formula; symmetry; case; theory; remark; result
cubic ScPtAgAl; F-43m; -; WC; -; "N(E) within ~0.2 eV of EF 0.482 states/eV per atom; mean Fermi speed 5.679 10⁵ m/s"
Sc3AsSeS; Imm2; -; MS-B86bl; -; volume 19.9 Å³/atom
MgScAlTe4; I-4; -0.5% uniaxial strain along [110]; HSE06 hybrid DFT; doubtful; directionally averaged hole effective mass (harmonic mean) 0.920 m₀
monoclinic NbOBrI2; C2/m; -0.5% biaxial strain in the (010) plane; r²SCAN+D3(BJ); -; "directionally averaged hole effective mass (harmonic mean) 1.092 m₀; E_strain 0.265 meV atom⁻¹; mean in-plane stress (negative in compression) -0.190 GPa"